Computed values

Task: estimate the PBEsol result for Nb3Sb (niobium antimonide) (space group Pm-3n) (ε = -3.6% along [001], all other strain components zero).
Answer: average nearest-neighbor distance 2.642 Å, shortest Nb–neighbor distance in the first coordination shell 2.524 Å and d_max from Nb to its first coordination shell 3.192 Å

Task: estimate the PBEsol result for TaGeSi (space group P4/nmm) (on the lattice of WGeSi).
Answer: average nearest-neighbor distance 2.618 Å and ⟨d⟩ from the Ta site to its 10 NNs 2.663 Å

Q: What does r2SCAN give for NaNO2 (space group Imm2) (sheared by +2.25% between the [010] and [100] axes)?
A: The average nearest-neighbor distance is 1.554 Å and the d_max from Na to its first coordination shell is 2.548 Å.

Q: What does PBEsol give for ScAsO4 (space group I41/amd) (on the lattice of YAsO4)?
A: The average nearest-neighbor distance is 1.830 Å and the ⟨d⟩ from the Sc site to its 8 NNs is 2.317 Å.

Task: estimate the PBEsol result for antiperovskite Ca3NSb (keeping the Ca3NBi lattice).
Answer: average nearest-neighbor distance 2.626 Å and ⟨d⟩ from the Sb site to its 12 NNs 3.429 Å

Q: What does PBEsol give for ScGaAl2N4 (space group P-42m) (+3.6% biaxial strain in the (001) plane, other dimensions held)?
A: The average nearest-neighbor distance is 1.986 Å, the shortest Al–neighbor distance in the first coordination shell is 1.962 Å and the d_max from Al to its first coordination shell is 1.962 Å.

Q: What does PBEsol give for the Ta-Co-Ni-Al compound TaCoNiAl (space group P4mm) (keeping the TaRuNiAl lattice)?
A: The average nearest-neighbor distance is 2.570 Å and the ⟨d⟩ from the Co site to its 14 NNs is 2.780 Å.

Q: What does PBEsol give for HfWTiC3 (hafnium tungsten titanium carbide) (space group P3m1) (keeping the HfWVC3 lattice)?
A: The average nearest-neighbor distance is 2.162 Å and the ⟨d⟩ from the Ti site to its 6 NNs is 2.150 Å.

Task: estimate the PBEsol result for hexagonal diamond Si (space group P6_3/mmc) (ε = +2.4% along [11-20], all other strain components zero).
Answer: average nearest-neighbor distance 2.359 Å, shortest Si–neighbor distance in the first coordination shell 2.359 Å and d_max from Si to its first coordination shell 2.376 Å

Q: What does PBEsol give for B4 ZnO (biaxially strained by +1% in the (0001) plane, cell otherwise fixed)?
A: The average nearest-neighbor distance is 1.983 Å, the shortest Zn–neighbor distance in the first coordination shell is 1.983 Å and the d_max from Zn to its first coordination shell is 1.990 Å.

Task: estimate the PBEsol result for YN (yttrium nitride) (space group Fm-3m) (keeping the ScN lattice).
Answer: average nearest-neighbor distance 2.236 Å and ⟨d⟩ from the Y site to its 6 NNs 2.236 Å

Task: estimate the PBEsol result for PbS (lead sulfide) (space group Fm-3m) (keeping the PbSe lattice).
Answer: average nearest-neighbor distance 3.049 Å and ⟨d⟩ from the S site to its 6 NNs 3.049 Å

Task: estimate the PBEsol result for TaW2Nb (space group Pmmm) (on the lattice of TaW2Mo).
Answer: average nearest-neighbor distance 2.743 Å and ⟨d⟩ from the Nb site to its 8 NNs 2.750 Å

Q: What does PBEsol give for rock-salt ZrC (ε = +3% along [110], all other strain components zero)?
A: The average nearest-neighbor distance is 2.334 Å, the shortest Zr–neighbor distance in the first coordination shell is 2.334 Å and the d_max from Zr to its first coordination shell is 2.370 Å.

Q: What does PBEsol give for rutile SnO2 (biaxially strained by -4.5% in the (001) plane, cell otherwise fixed)?
A: The average nearest-neighbor distance is 1.976 Å, the shortest Sn–neighbor distance in the first coordination shell is 1.976 Å and the d_max from Sn to its first coordination shell is 2.035 Å.

Task: estimate the PBEsol result for LuCu2Si2 (lutetium copper silicide) (space group I4/mmm) (keeping the CaCu2Si2 lattice).
Answer: average nearest-neighbor distance 2.500 Å and ⟨d⟩ from the Lu site to its 16 NNs 3.118 Å